Computed values

formula; space group; theory; remark; formation energy [eV/atom]
Hf2NbAlC4; Pmmm; PBEsol; -; -0.52
orthorhombic Sc3Bi2Se; Immm; r²SCAN+SOC; -; -1.13
cubic Zr4N; Pm-3m; SCAN; -; -0.84
triclinic Pd2Au8InSn; P-1; r²SCAN; -; -0.15
ScPtNiCu; Pmmm; HSE06; -; -0.71
tetragonal titanium orthosilicate; I-4m2; MACE-MPA-0 (machine-learned potential); -; -2.93
FeCo2PtN; P4/mmm; TM; -; -0.12
tetragonal TaCu2Zn3; P4/mmm; PET-OMat-S (machine-learned potential); -; -0.07
cubic Cu3GeN; Pm-3m; r²SCAN; -; 0.41
tetragonal La4Zr4BiPb3; I4mm; PBEsol; -; -0.47
tetragonal Cs4RbCuO2Se; P4/mmm; r²SCAN; -; -1.19
MgY2ScO; P4/mmm; PBEsol; -; -1.27
orthorhombic Sc5SbAs4; Immm; AM05; doubtful: it includes the strain energy of another functional's geometry; -1.26
orthorhombic Ga4P3As; Amm2; PET-MAD-S 1.6 (machine-learned potential); -; -0.49
trigonal Pd9CdIn2; P-3m1; r²SCAN; -; -0.41
SnB2O3Br2; P31m; LDA; doubtful: it includes the strain energy of another functional's geometry; -1.65
Na2HfF6; P-31m; r²SCAN; -; -3.65
Rh2As; Fm-3m; GAM; -; -0.37
Sc4TiNbIn6; I4/mmm; HSE06; -; -0.40
tetragonal Sc2InAlC; P4/mmm; LDA; -; -0.58
NbMoCuAl3; R3m; PBEsol; -; -0.32
trigonal Cd3HgS2Te2; P3m1; PET-OMat-S (machine-learned potential); -; -0.42
TiNb2Ru2N5; P3m1; LDA; doubtful: it includes the strain energy of another functional's geometry; -0.72
Rb2H2Se; C2/c; PBEsol; -; -0.65